Calculated properties

| Formula | Symmetry | System | Functional | Remark | Result |
|---|---|---|---|---|---|
| subsurface O_i in IrSi(011) (Si termination) | - | axes b < a < c, 1.3 O atoms/nm², most stable site 2.15 to 4.3 Å deep | RPBE on rescaled rev-vdW-DF2 geometries | the same calculation in rev-vdW-DF2 missed its lab check on pure metals; a whole plane shifted sideways, so it may depend on the slab's size | oxygen absorption energy from H2O gas with release of H2 gas (positive = endothermic) 2.71 eV; energy referenced to oxygen adsorbed on the surface 2.34 eV |
| chain-C6 adsorbed on Mo(321) | - | chain-C6: a chain of bare carbon atoms | optB88-vdW//rev-vdW-DF2 | the same calculation in rev-vdW-DF2 missed its lab check | formation energy (reference species: CH4(g), H2(g)) 6.99 eV |
| clean (0001) surface of Ru | - | reaction Cl* + SiH3* → SiH3Cl (ligand's removal by a reducing agent's fragment; following SiH3Cl → SiH3* + Cl*; the grafted Si is bonded to three Ru of the surface), 1.01 nm² cell | r²SCAN+rVV10 | not checked against measurements; other bonds change too | energy of reaction to the separated products 4.03 eV; reaction energy to the adsorbed products, before desorption 0.62 eV; E_des of the gaseous product 3.41 eV |
| aqueous-phase rupture of the Si–O linkage by the OH⁻ ion in a silylated oxide or low-permittivity film modeled as the cluster SiF3-OSi(CH3)3 | - | 3 further explicit waters, etchant at 1 mol/L, associative path | ωB97M-V/SMD//B3LYP-D4 | this method missed its lab check | E_elec(RC) rel. to isolated reactants -24.4 kJ/mol; electronic energy of formation of the first intermediate (adduct) from the isolated reactants -145.8 kJ/mol; electronic energy at the second saddle point (forming Si···O bond) with the separated reactants taken as zero -111.8 kJ/mol; ΔE_elec of INT2 (adduct) vs. separated reactants -118.9 kJ/mol; ΔEel for separated reactants → TS3 (2 H transferred) -75.9 kJ/mol; electronic energy ΔE of the third reaction intermediate (adduct) measured from the separated reactants -105.9 kJ/mol |
| SiF2(ads) → SiF(ads) + F(ads) on Si-terminated Mo5Si3(110) | - | - | rev-vdW-DF2 | not checked against measurements | ΔE of reaction with adsorbates at infinite separation 0.50 eV |
| Σ13 (111) twist grain boundary in fcc Rh | - | - | r2SCAN | this method missed its lab check | γGB 0.673 J m-2; excess volume per area, ΔV/A 0.11 Å |
| hydroxylated monoclinic ZrO2(-111), with 4.5 bridging OH per nm² | - | reaction Zr(NMe2)4 → Zr(NMe2)3* + NMe2* (Zr(NMe2)4 = tetrakis(dimethylamido)zirconium) at a full inhibitor layer of bis(dimethylamino)dimethylsilane (bound by SiMe2(NMe2)2 + H* → SiC4H12N* + C2H7N; 2.3 per nm²), 1.33 nm² cell, gas at 10 Pa | transition-state theory on optB88-vdW//r²SCAN+rVV10 | not checked against measurements; from a constrained structure, not a true saddle; the reference layer relaxed to a lower form; with estimated vibrations | log10(k/s⁻¹) from the adsorbed state at 250 °C -47.3 |
| the gas-phase dissociation HfH(NMe2)2 → Hf(NMe2)2 + H | - | - | B2GP-PLYP-D3(BJ)//ωB97X-D3(BJ) | not checked against measurements | bond cleavage energy at 0 K 2.91 eV |
| amorphous SiO2 surface carrying 4.1 × 10¹⁴ OH/cm² | - | band of the Si-O stretch of OH bonded to Si (mixed with the motion of the slab's own bonds; the higher in wavenumber of 2 such; one mode per cell) at the reacting site before the step O-H* + SiHCl3 → O-SiHCl2* + HCl, 1.5 nm² cell | r²SCAN+rVV10 | one small patch, and a learned potential made the glass | mean internuclear distance r of the bonds taking part in the stretch 1.620 Å; k∥ (Cartesian, interatomic, along the bond) 28.6 eV/Å²; share of the assigned vibration in the band 66 % |
| pristine TiN(100) | - | reaction [C4H9S]* + MoCp2H2 → H* + [C4H9S]MoH(C5H5)2 (MoCp2H2 = bis(cyclopentadienyl)dihydridomolybdenum) at a full inhibitor layer of butanethiol (bound by BuSH → C4H9S* + ½ H2; 5.6 per nm²), 1.78 nm² cell, gas at 10 Pa | transition-state theory on optB88-vdW//r²SCAN+rVV10 | not checked against measurements; from a constrained structure, not a true saddle; the final products' energy is unknown; the reference layer relaxed to a lower form; with estimated vibrations | log10 of net reaction events per site per second at 150 °C, disregarding competing reactions -49.6; log10 of net reaction events per site per second at 250 °C, disregarding competing reactions -40.3; log10 of net reaction events per site per second at 350 °C, disregarding competing reactions -34.0 |
| layered hexagonal GaN doped with 8.33 cat% Nd, held flat | - | stress-free, one quasi-random Ga44Nd4N48 cell | r2SCAN | not checked against measurements | energy referenced to the wurtzite polymorph 435.8 meV per formula unit |
| AP-stacked bilayer PtS2 along the sliding path from AbC AcB to AbC BaC | - | sites lettered from the bottom, anions in capitals | rev-vdW-DF2 | not checked against measurements; sensitive to the choice of valence shells | line energy of a shear domain wall in the Frenkel-Kontorova model 0.923 eV/nm; tensile domain wall energy (Frenkel-Kontorova model) 1.534 eV/nm; tensile domain wall width (Frenkel-Kontorova model) 4.94 nm |
| amorphous InGaZnO4 of low density (5.53 g/cm³) | - | O atom (bonded to 1 Ga and 2 Zn at 1.83 to 1.94 Å), defect-free, quenched sample 6 | HSE06 on r²SCAN geometries | such values missed their lab check; a learned potential made the glass | ¹⁷O C_Q 4.63 MHz |
| Si0.5Ge0.5(100), with OH on each dimer's Si and H on its Ge, on alternate sides of the row | - | Cl atom (in Cl2HMoO2; bonded to Mo; accepting an H bond from O; one of 2 alike) of reacted MoO2Cl2 (split into Cl2MoO (on Ge and H) and O (on Ge and Si)), coverage 0.82 per nm² | HSE06 ΔSCF on r²SCAN+rVV10 geometries | its lab check passed, but had no case like this; one random arrangement of the alloy; other products may be lower | Cl 2p3/2 XPS peak position on a binding-energy scale zeroed at the adsorbate-free surface's vacuum level and calibrated with one measured line 202.43 eV |
| monolayer H-MoTe2 on a polar monolayer of CuInP2S6 | - | √3×√3 on 1×1 cells, rotated by 30°, the polar layer strained to fit, the polar layer's dipole away from H-MoTe2, which lies on its side without the Cu | rev-vdW-DF2 | not checked against measurements | valence-band maximum (VBM) vs. vacuum above the slab -5.097 eV; energy of the conduction band bottom with the top-side vacuum level set to zero -4.691 eV |
| pristine TiN(100) compared to amorphous Si3N4 bearing NH2 (4.3 nm⁻²) and NH (4.3 nm⁻²) | - | initial uptake of bis(cyclopentadienyl)ruthenium after the inhibitor butanal (100 Pa; a layer with a one-molecule gap in each cell wherever it stays), precursor at 10 Pa | transition-state theory on r²SCAN+rVV10 (no better than guessing on published processes) | this method missed its lab check on sticking probabilities; first steps on ideal surfaces, not a film's selectivity; one patch of a glass that a learned potential made; the limits are for a further step that takes 1 s or no time; the slab has a lower form; this approach missed its lab check on selectivity; uptake on TiN(100) is rough | lower-bound log₁₀ uptake-rate ratio, TiN(100)/Si3N4, at 150 °C -12.4; lower-bound log₁₀ uptake-rate ratio, TiN(100)/Si3N4, at 250 °C -9.9; lower-bound log₁₀ uptake-rate ratio, TiN(100)/Si3N4, at 350 °C -9.5; upper limit of the base-10 logarithm of the uptake rate on TiN(100) relative to Si3N4 at 150 °C -11.3; upper limit of the base-10 logarithm of the uptake rate on TiN(100) relative to Si3N4 at 250 °C -8.9; upper limit of the base-10 logarithm of the uptake rate on TiN(100) relative to Si3N4 at 350 °C -7.3 |
| Si-Si bond cleavage by aqueous HF in the Si(SiH3)(SnH3)(OH)-SiH3 cluster model of SiGeSn | - | 3 further explicit waters, etchant at 1 mol/L, associative path | B3LYP-D4/C-PCM | this method missed its lab check; a structure keeps a stray imaginary mode | ΔG at 25 °C from the lower to the upper of the two points defining the ωB97M-V barrier 110.9 kJ/mol |
| Ir | Fm-3m | randomly placed interstitial B atoms, 12.0 per 100 lattice sites | PBEsol | - | crystal density 21.3 g/cm³; relative volume difference from the pristine crystal with the same number of sites (uncertain by 0.5 percentage points or more) 7.3 % |
| rock-salt MgO | - | (111) film at -2% biaxial strain, space group R-3m | DD-PBE0 on r²SCAN+rVV10 geometries | not checked against measurements | computed band-gap energy 8.4 eV |
| gas-phase formation of ScCl2I and HCl from ScCl3 and HI by protonolysis | - | - | collision-limit rate theory on ωB97M-V//ωB97X-D3(BJ) | this method missed its lab check on rates; no saddle was found, and the real rate may be far lower | log10 of an upper limit on the rate constant (cm³ molecule⁻¹ s⁻¹) at 100 °C in the high-pressure limit -11.0; log10 of an upper limit on the rate constant (cm³ molecule⁻¹ s⁻¹) at 200 °C in the high-pressure limit -10.6; log10 of an upper limit on the rate constant (cm³ molecule⁻¹ s⁻¹) at 300 °C in the high-pressure limit -10.3; log10 of an upper limit on the rate constant (cm³ molecule⁻¹ s⁻¹) at 400 °C in the high-pressure limit -10.2 |
| silyl-transfer reaction TaCl5 + Si2H6 → Ta(SiH3)Cl4 + SiH3Cl in the gas phase | - | - | ωB97X-D3(BJ) | - | reacting Ta-Cl bond length in reactant 1 2.27 Å; Mayer bond order (MBO) of the reactive Ta–Cl bond in the first reactant 1.22; Hirshfeld charge of Ta in the first reactant 0.61 e; reacting Si–Si bond distance in reactant 2 2.33 Å; Mayer bond order of the reacting Si–Si bond in the second reactant 0.95; q(Si) (Hirshfeld, reacting atom of reactant 2) 0.2 e |
| LaSn2 | Cmmm | r2SCAN structure, axes a < c < b | r²SCAN with spin–orbit coupling + Boltzmann transport with a constant mean free path | the same calculation in r2SCAN missed its lab check | apparent Hall density at T = 295 K based on the magnitude of the average RH 1.83 ×10²² cm⁻³; Hall-effect mobility at 295 K per nm of carrier mean free path 1.64 cm²/Vs |
| amorphous In-Ga-Zn-O (In:Ga:Zn = 1:1:2) | - | O atom (neighbours Ga at 1.86 Å (which has 4 O), Zn at 2.06 Å (4 O), In at 2.12 Å (6 O), In at 2.23 Å (6 O)), defect-free, quenched sample 5 | r2SCAN | not checked against measurements; a learned potential made the glass | initial-state O 1s core-level binding energy shift relative to the O average in the defect-free film 0.44 eV |
| gas-phase abstraction Ru(C2H5)Cp(CO)2 + H → Ru(C2H4)Cp(CO)2 + H2 | - | - | PBE0-D3(BJ)//ωB97X-D3(BJ) | the same calculation in ωB97M-V missed its lab check on activation energies | enthalpy of activation at 298 K (doublet pathway, from separated reactants) 6.8 kJ/mol |